Q: What does r²SCAN give for a neutral Ni vacancy (5-fold site) in Ni5Ge3 in P63/mcm (32-atom cell)?
A: The D(E) averaged from about 0.4 eV below to about 0.4 eV above EF is 0.409 states/eV per atom.

Q: What does MS-PBEl give for the (110) tetragonal ordered LaIn0.5Ga0.5 surface in P4/mmm, tetragonal (5.4 Å film)?
A: The work function Φ is 2.70 eV.

Q: What does r2SCAN+rVV10 give for a Co-for-Mn substitution (site 4 of 4) in trigonal HfTa3Mn8 in P3m1, trigonal (12.5% Co) (remark: doubtful: the cells may be in different spin or electronic states, so their differences needn't come from the stated change)?
A: The D(E) averaged from about 0.4 eV below to about 0.4 eV above EF is 0.761 states/eV per atom, the near-EF spin polarization is 20.86 % and the M_tot per cell is 11.88 Bohr magnetons.

Task: estimate the TM result for a Hf-for-vanadium substitution in tetragonal Ta5VSn2 in P-4m2, tetragonal (1 in 4) (remark: doubtful: it includes the strain energy of another functional's geometry).
Answer: energy of substitution -0.15 eV